First-principles data

Within GFN1-xTB (tight binding), TiO2 (P6222) (started as P3221) is found to have a relative total energy (P63/mmc phase taken as zero) of -11.39 meV per atom.